According to DFT (r2SCAN), La2ZrPt4Ge3 (P-4m2, #115) has a ρ × λ (worst axis) of 32.4 ×10⁻¹⁶ Ω m². At the DFT (r2SCAN) level, Ag2MgInS4 (I-4, #82) shows a ρ × λ (worst axis) of 33.0 ×10⁻¹⁶ Ω m². At the DFT (r2SCAN) level, MgIrGa (I4mm) shows a ρ × λ (worst axis) of 26.5 ×10⁻¹⁶ Ω m². At the DFT (r2SCAN) level, ScCo5Ga7 (Imm2, #44) shows a ρ × λ (worst axis) of 29.4 ×10⁻¹⁶ Ω m² and a current spin polarisation P of 40 %. According to DFT (r2SCAN), Mg2NiPt (I4/mmm, #139) has a ρ × λ (worst axis) of 15.4 ×10⁻¹⁶ Ω m². At the DFT (r2SCAN) level, Mg3Pd2PtGa3 (P-62m, #189) shows a ρ × λ (worst axis) of 19.3 ×10⁻¹⁶ Ω m². At the DFT (r2SCAN) level, Ba3Ca2Mg2Au4 (P-3m1, #164) shows a ρ × λ (worst axis) of 36.4 ×10⁻¹⁶ Ω m². At the DFT (r2SCAN) level, Mo2CrB2 (P4/mbm, #127) shows a ρ × λ (worst axis) of 19.6 ×10⁻¹⁶ Ω m². According to DFT (r2SCAN), EuHAsO4 (P2/c, #13) has a ρ × λ (worst axis) of 377 ×10⁻¹⁶ Ω m² and a current spin polarisation P of 47 %. According to DFT (r2SCAN), Zr2Rh3Zn2 (C2/m, #12) has a ρ × λ (worst axis) of 19.1 ×10⁻¹⁶ Ω m². At the DFT (r2SCAN) level, ScZr6Zn2 (C2/m, #12) shows a ρ × λ (worst axis) of 27.0 ×10⁻¹⁶ Ω m². At the DFT (r2SCAN) level, Ca2Au2Zn3 (C2/m, #12) shows a ρ × λ (worst axis) of 26.7 ×10⁻¹⁶ Ω m².